Simulation summary

Formula  Space group  System  Method  Remark  Result
layered hexagonal ZnO alloyed with Mg (16.7% of the cation sublattice), flat layers imposed  -  σ = 0, single SQS configuration, Zn₄₀Mg₈O₄₈  r²SCAN+rVV10  not checked against measurements  lattice parameter a 3.426 Å; lattice parameter c 4.389 Å
AlH(CH3) adsorbed on Al/Ni-terminated NiAl(110) precovered with 12.8 Al per nm²  -  0.94 nm² cell  optB88-vdW//rev-vdW-DF2  the same calculation in rev-vdW-DF2 missed its lab check on clean surfaces; an adsorbed state may be short-lived  energy of formation from Al(s) and CH₄(g) 0.19 eV; ΔΔE_ads vs. clean surface (positive = weaker binding) 0.73 eV
gaseous ZrMeF3  -  name: trifluoro(methyl)zirconium  ωB97M-V//ωB97X-D3(BJ)  -  C 2p weight in the hole orbital created by vertical ionization 69 %; Zr 4d weight in the hole orbital created by vertical ionization 15 %; H 1s weight in the hole orbital created by vertical ionization 4 %; rms radius of the orbital vacated by ionization without geometry relaxation 1.4 Å
amorphous InGaO_x (In/Ga = 1/1)  -  In atom (neighbours O at 2.04, 2.08, 2.09, 2.22 and 2.29 Å; nearest metal Ga at 3.24 Å; 5.14 Å from the defect) at an O vacancy (charge +1; the missing O was bonded to 3 Ga; nearest metals Ga at 2.0 Å, Ga at 2.0 Å, Ga at 2.4 Å, In at 3.4 Å and Ga at 3.7 Å)  HSE06 on r²SCAN geometries  a learned potential made the glass; it may ionize in a larger cell; this form is never the stable one in HSE06  s-projected atomic spin population (PAW sphere) 0.010 electrons; np↑ − np↓ within the atomic PAW sphere 0.004 electrons; d-orbital spin population in the atom's PAW sphere 0.001 electrons
the reaction Ta(N(CH3)2)3(NH3)* → Ta(HN(CH3)2)(N(CH3)2)2(NH2)* on N-terminated ε-TaN(10-11)  -  -  harmonic transition-state theory on RPBE//rev-vdW-DF2  -  log10 kf(200 °C) in s⁻¹ 5.5; log10 kf(300 °C) in s⁻¹ 6.9; log10 kf(400 °C) in s⁻¹ 7.8; log10 kr (s⁻¹) for the reverse reaction at 300 °C 5.8
N on O's site in amorphous In-Ga oxide (In:Ga = 1:2)  -  mean over sites  HSE06  a learned potential made the glass; not checked against measurements, and a related check on crystals missed  energy change on filling the oxygen vacancy from ½N₂ (charge 0 before and -1 after, Fermi level at the conduction band edge, negative if favourable) -0.15 eV; energy change on filling the oxygen vacancy from ½N₂ (charge +2 before and -1 after, Fermi level at the conduction band edge, negative if favourable) -0.54 eV
gas-phase reaction PMe2(SiH3) → PMe2 + SiH3  -  -  PBE0-D3(BJ)  -  bond dissociation enthalpy at 298 K 277.7 kJ/mol; ΔS(298 K, 1 bar) for the reaction 161 J/(mol K)
clean Rh(111)  -  Zr atom (bonded to 4 Cl, and to 4 Rh of the surface) of intact adsorbed ZrCl4, surface coverage 1.01 nm⁻²  RPBE ΔSCF on r²SCAN+rVV10 geometries  its lab check passed, but had no case like this; its calibration, in a metal, may not carry over; less sure for a transition metal in a compound  Zr 3d5/2 BE (vs. EF, one-point calibration to experiment) 180.18 eV
InGaZnO₄  P2/m  Al on the Ga site paired with a F interstitial defect, Ga and Zn ordered in rows, charge -1, atom: F with 1 Al at 1.82 Å, 2 Zn at 2.00 Å and 2 O at 2.27 Å, part of the defect  r²SCAN  -  ground-state partial charge on fluorine from Bader analysis -0.84 e
(CH₃)_N in free-standing monolayer h-BN  -  -  HSE06  -  favoured charge state q for EF in the middle of the gap 0.00 e; only stable charge state 0.00 e
gas-phase dissociative electron attachment e⁻ + i-C3F7OCH3 → i-C3F7 + OCH3⁻  -  parent molecule: heptafluoroisopropyl methyl ether  B2GP-PLYP-D3(BJ)//ωB97X-D3(BJ)  not checked against measurements  thermochemical threshold at 0 K 2.34 eV
a-SiO₂ (1.4 free OH nm⁻²)  -  etch step (*O)2SiF2 + H2O(g) → (*O)SiF2(OH) + *OH (H2O breaking the Si-O back bond; once the site has reacted with 1 HF), reacting Si: initial d(Si-F) = 1.58, 1.58 Å, d(Si-O) = 1.59, 1.60 Å, 1.60 Å bond broken, 1.45 nm² supercell  r²SCAN+rVV10  one patch of a glass that a learned potential made; one site of one small amorphous model; the surface is metastable, as it has a lower form  outward dipole moment of the cell with the products adsorbed, relative to the unreacted surface 0.07 e Å